Simulation summary

1. (101)-oriented orthorhombic AlCuNi₂Pt₉Zn₃ surface in Pmmm, no. 47: r²SCAN (remark: on the NiPt5ZnAl side of (101), O next to Al, H to Pt) Ea(H₂O* dissociation, r2SCAN) 0.45 eV, ETS(H₂O dissociation, r²SCAN) -0.17 eV, H₂O dissociated-state energy with the fragments next to each other (r2SCAN meta-GGA) -0.74 eV
2. rhombohedral Ba₈Pt₃Bi₃ intermetallic in R3, no. 146: r2SCAN+rVV10 theoretical band gap 0.0 eV
3. K2CaBr4 in Pbam: r2SCAN+rVV10 net magnetic moment μ 0.0 Bohr magnetons per atom
4. tetragonal NbMo₂O₃ (niobium molybdenum oxide) in P4/mmm, no. 123: GGA-PBEsol net magnetic moment μ 0.0 Bohr magnetons per atom